DFT results

Calculations on Rb3Pb2Br3Cl4 (Imm2) with DFT-r2SCAN yield a r2SCAN gap without the coupling of 2.77 eV. With r²SCAN+rVV10, we obtain for Y6CTe2 (P21/c) a magnetic moment of 0.16 μB per atom. With r²SCAN+U, we obtain for MnInO3 (P63/mmc) an electron density of states mass of 0.79 m_e, an effective density of conduction states at 300 K of 1.7e+19 per cm³, a distance to the next conduction band of its spin of 0.11 eV, a hole mass of 1.0 m_e, a hole density of states mass of 2.8 m_e and an effective density of valence states at 300 K of 1.2e+20 per cm³. Calculations on ScPd6In (P4/mmm) with DFT-r2SCAN (remark: metallic, and in good metals electrons carry most of the heat) yield a bulk over shear modulus of 3.13, a longitudinal sound speed of 4.66 km/s, a transverse sound speed of 2.21 km/s, a mean sound speed of 2.49 km/s, a Debye temperature of 295 K and a minimum lattice thermal conductivity of 0.80 W/(m K). Calculations on Nb2VCo9 (P4/mmm) with DFT-r2SCAN (remark: metallic, and in good metals electrons carry most of the heat) yield a bulk over shear modulus of 2.11, a longitudinal sound speed of 6.38 km/s, a transverse sound speed of 3.44 km/s, a mean sound speed of 3.84 km/s, a Debye temperature of 506 K and a minimum lattice thermal conductivity of 1.4 W/(m K). With DFT-r2SCAN, we obtain for Ta4CN (C2/m) a field gradient Vzz (C) of 0.09 ×10²¹ V/m², a field gradient's asymmetry (C) of 0.70, a field gradient Vzz (N) of 0.37 ×10²¹ V/m², a field gradient's asymmetry (N) of 0.54, a quadrupole coupling size (N) of 0.185 MHz and a highest NQR line (N) of 0.164 MHz. With r²SCAN shifted to the HSE06 gap, we obtain for Na3Mg2NpO6 (C2/m) a refractive index at long wavelengths of 1.79, an electronic permittivity of 3.21, a refractive index at 589 nm of 1.82, a birefringence at long wavelengths of 0.072, a birefringence at 589 nm of 0.079 and a Abbe number of 38. Calculations on BiCuSe2 (Pnma) with r²SCAN+rVV10 yield a mean Bader basin volume (Bi) of 25.9 Å³, a mean Bader basin volume (Cu) of 14.7 Å³ and a mean Bader basin volume (Se) of 28.8 Å³. With DFT-HSE06, we obtain for SrNi2P3 (P21/c) a computed least direct gap of 0.49 eV, a computed band gap with spin-orbit coupling of 0.39 eV and a computed least direct gap with spin-orbit coupling of 0.50 eV. Calculations on Ca3WO6 (R-3) with DFT-r2SCAN yield an electron density of states mass of 4.2 m_e, an effective density of conduction states at 300 K of 2.2e+20 per cm³, a distance to the next conduction band of 0.13 eV, a hole mass of 5.3 m_e, a hole density of states mass of 14 m_e and an effective density of valence states at 300 K of 1.4e+21 per cm³. Calculations on Ti2FeNiIr2In2 (P-4m2) with DFT-r2SCAN yield a shear modulus of 44.3 GPa, a Young's modulus of 123 GPa, a Poisson ratio of 0.39, a density of 11.3 g/cm³, a hydrostatic bulk modulus of 181 GPa and a universal anisotropy index of 4.5. Calculations on C5H3Ag2N3O5 (P21/c) with DFT-HSE06 yield a computed least direct gap of 3.02 eV and a computed band gap with spin-orbit coupling of 2.99 eV.